Q: What does r2SCAN with HSE06 band edges give for Si-site Pb in hafnon (hafnium silicate) (remark: spin-orbit coupling matters here, and is left out; a charge may not be stable; the host's gap may be too narrow)?
A: The transition level above valence band (0/-1) is 4.20 eV, the transition level below conduction band (0/-1) is 3.05 eV, the transition level above valence band (-1/-2) is 4.27 eV and the transition level below conduction band (-1/-2) is 2.97 eV.

Task: estimate the HSE06 on r2SCAN geometries result for an O atom (bonded to 4 In; 3.84 Å from the defect) at an O vacancy (charge +2; the missing O was bonded to 4 In; nearest metals In at 2.3 Å, In at 2.5 Å, In at 2.5 Å, In at 2.7 Å and In at 3.7 Å) in amorphous form of In2O3 (remark: such values missed their lab check; a learned potential made the glass).
Answer: quadrupole coupling C_Q of ¹⁷O 3.17 MHz

Q: What does rev-vdW-DF2 give for SiH2CH3 on Ni/Si-terminated NiSi(111) + 1.3 iPr-amd/nm² precoverage (1.54 nm² cell, iPr-amd: N,N'-diisopropylacetamidinate) (remark: this method missed its lab check on clean surfaces; the clean surface's cell may differ in width)?
A: The change in adsorption energy from the clean surface (positive if weaker) is 0.16 eV.

Task: estimate the DFT-LDA result for cation-deficient wurtzite Zn0.67Mg0.33O with 2.08% of cation sites vacant to compensate La on 4.17% of cation sites (stress-free, one quasi-random Zn29Mg16La2O48 cell) (remark: not checked against measurements).
Answer: lattice constant a 3.248 Å and lattice constant c 5.076 Å

Task: estimate the r2SCAN+rVV10 result for the reaction Se-Se + H2S → Se-SH + H-Se of one molecule with one Se-Se bond in amorphous GeSe2 network (at one 2.35 Å bond picked as typical, with the attacked Se bonded to 1 Se and 1 Ge, and the leaving Se to 1 Se and 1 Ge at an angle of 94° to the bond) (remark: a learned potential made the glass; the highest of 2 saddles; leaves out any barrier to the bond's final parting; a higher saddle may lie on the way).
Answer: zero-point correction to the transition-state energy (relative to the free gas and the empty glass) -0.02 eV

Task: estimate the GGA-PBEsol result for the band of the torsion of CH3 bonded to C (one mode per cell) at the reacting site after the step O-HfCl3* + tBuOH → O-HfCl2(OtBu)* + HCl (earlier: HfCl4 binds at O-H and loses Cl as HCl) on (101)-oriented alpha-cristobalite SiO2 with 4.9 Q3 Si-OH surface sites per nm² (1.6 nm² cell) (remark: not checked against measurements; the product may have lower forms).
Answer: infrared intensity (per cell, field normal to the surface) 0.1 km/mol

Q: What does RPBE give for hexagonal indium phosphide (P6_3mc) (wurtzite structure, in tension along [0001], other stresses relaxed) (remark: not checked against measurements)?
A: The engineering tensile strain at the peak stress is 15 %.

Q: What does r2SCAN ΔSCF give for a Ga atom (with a share of the trapped electrons; neighbours O at 1.86, 1.93 and 2.00 Å; nearest metal Zn at 2.60 Å; 1.72 Å from the defect) at an O vacancy (charge 0; the missing O was bonded to 1 Ga and 3 Zn; nearest metals Zn at 1.5 Å, Ga at 1.7 Å, Zn at 2.2 Å, Zn at 2.2 Å and Zn at 3.3 Å) in amorphous ternary oxide containing gallium and zinc in a mole ratio of 1 to 2 (remark: not checked against measurements; a learned potential made the glass)?
A: The core-level Ga 2p binding-energy shift (relative to its element's mean in the defect-free film) is -0.36 eV.